{"compound": "monoclinic As2Se3", "space_group": "P21/c", "system": "(010) surface", "method": "r2SCAN+rVV10", "ionization energy [eV]": 5.52}
{"compound": "Ba2InAlO5", "space_group": "P63/mmc, #194", "method": "HSE06 hybrid DFT", "calculated lowest direct bandgap [eV]": 3.43}
{"compound": "Hg3ZnTe4", "space_group": "I-42m, #121", "method": "HSEsol", "average volume per atom [Å³/atom]": 32.3}
{"compound": "Sr2Pd7ZnP3", "space_group": "I-4m2, #119", "method": "r2SCAN meta-GGA", "formation enthalpy [eV per atom]": -0.81}
{"compound": "Ni8Zn", "space_group": "I4/mmm", "method": "r2SCAN+rVV10", "ΔE for the lowest-energy site swap of two unlike atoms [eV]": -0.17}
{"compound": "delafossite AuAlO2(01-12) surface", "space_group": "R-3m, #166", "method": "r2SCAN meta-GGA", "surface energy per unit area [J m⁻²]": 1.01}
{"compound": "Sr6Si2O", "space_group": "P21/c, #14", "method": "HSE06 hybrid DFT", "calculated band-gap energy [eV]": 0.57}
{"compound": "Cu3Pt3S8", "space_group": "R-3m, #166", "method": "r2SCAN meta-GGA", "modulus of rigidity [GPa]": 27, "E-modulus [GPa]": 71}
{"compound": "LiPd6Pb", "space_group": "Fm-3m, #225", "method": "r2SCAN meta-GGA", "formation enthalpy [eV per atom]": -0.27}
{"compound": "Mn3Co4Al(104) surface", "space_group": "I4/mmm, #139", "method": "r2SCAN meta-GGA", "vacuum work function [eV]": 4.26}
{"compound": "Zr4CN3", "space_group": "Pm-3m, #221", "method": "r2SCAN meta-GGA", "mass density [g/cc]": 7.07, "energy above the convex hull of competing phases [meV atom⁻¹]": 5, "E_coh [eV per atom]": 7.33, "electronic DOS g(EF) [per eV per atom]": 0.29}
{"compound": "Mg4RuIn8Sn3As16", "space_group": "I-4m2", "method": "r2SCAN+rVV10", "modulus of rigidity [GPa]": 26, "E-modulus [GPa]": 68}
{"compound": "Ta4ZnB(110) surface", "space_group": "P4/nbm, #125", "method": "r2SCAN meta-GGA", "surface energy per unit area [J m⁻²]": 3.22}
{"compound": "D8m pentavanadium trisilicide", "system": "B interstitial defect (B_{i})", "method": "r2SCAN meta-GGA", "binding energy Eb of one inserted B atom [eV]": -0.57, "lattice volume expansion due to a single boron interstitial [Å^3]": 7.1, "change in total magnetic moment of the cell on adding one B atom [μ_B]": 0.00}
{"compound": "Lu8CoGe3O20", "space_group": "P1, #1", "method": "HSEsol", "formation enthalpy [eV per atom]": -2.97}
{"compound": "V3Ga2N", "space_group": "P4132, #213", "method": "r2SCAN meta-GGA", "average volume per atom [Å³/atom]": 11.8}